Simulation summary

compound; space group; theory; remark; E_f [eV/atom]
Ca8Zn3CdSi4; Pm-3m; DFT-PBEsol; -; -0.4
BaAg3Sb2; C2/m; PET-OMAD-S (machine-learned potential); -; -0.4
Al2SnI6; R3; SOGGA11; doubtful: it includes the strain energy of another functional's geometry; -0.5
Ca2HgBr6; C2/m; r2SCAN+D3(BJ); -; -1.9
Mg2Ga4SnGeN8; Amm2; vdW-DF-cx; doubtful: it includes the strain energy of another functional's geometry; -0.6
VCo2Ga3; P4/mmm; DFT-PBEsol; -; -0.3
Sr4CuAg3Zn2; Cm; BEEF-vdW; -; -0.3
CoNiZn2; Fm-3m; DFT (r2SCAN); doubtful: it includes the strain energy of another functional's geometry; -0.1
CoPtNi2Al2; P4mm; PET-OMat-S (machine-learned potential); -; -0.4
Hf2Ti4In2C; I4/mmm; DFT (r2SCAN); -; -0.4
Sn2ZnO3; Pmn21; DFT (LDA); -; -1.3
Ca5ZnIn4; P4/mmm; DFT (LDA); doubtful: it includes the strain energy of another functional's geometry; -0.5
InAu2Sb; P-6m2; MACE-MPA-0 (machine-learned potential); -; -0.2
Co2PtNi; I4/mmm; PET-OMat-S (machine-learned potential); -; -0.1
Mg2MnI6; P-31m; SCAN+rVV10; -; -1.3
La4Al2O; I4/mmm; hybrid DFT (HSE06); -; -1.0
In3Al2As4Sb; Imm2; PBEsol+D3; doubtful: it includes the strain energy of another functional's geometry; -0.2
HfTi2SiO8; Imm2; TM; doubtful: it includes the strain energy of another functional's geometry; -3.1
MgVN2; R-3m; SevenNet-0 (machine-learned potential); -; -1.0
NiSiO3; C2/c; DFT-PBEsol; -; -1.9
In3GaAs4; Amm2; DFT (r2SCAN); -; -0.3
Co2Pt4CuAl; Cm; DFT-PBEsol; -; -0.2
Sc6Zn5Si; Cmmm; DFT (r2SCAN); -; -0.5
Sr4Pd8Bi3Sb; Fmm2; PET-OMat-S (machine-learned potential); -; -0.6